Crystal  Case  Theory  Remark  Average effective coordination number of La  Mean La–ligand bond length [Å]  ⟨q_Bader⟩ of La [e]  Minimum distance between lanthanum atoms [Å]  Smallest separation between lanthanum and a vacant oxygen site [Å]  Mean change in the vectors of bonds distant from the dopant sites [Å]
Pca2_1 Hf₀.₅Zr₀.₅O₂ (010) slab in vacuum (6 cation layers)  polarization along c, Hf and Zr in alternating planes, 2×1 cell, clean surfaces, 2 La substituting for Hf and 1 O vacancy per 53 Å² cell, dopants in the central layers  r2SCAN+rVV10  not checked against measurements; the doped film is only metastable  7.55  2.423  2.15  4.83  2.09  0.06